Formula & Symmetry & Theory & Remark & Result \\
\hline
MgZn₃S₂Se₂ & R3m & GGA-PBEsol & without LO-TO splitting & top zone-centre optical mode 375 cm^-1 \\
sodium nitride (Na₃N) & Pm3̄m & HSE & - & enthalpy of formation 0.33 eV/atom \\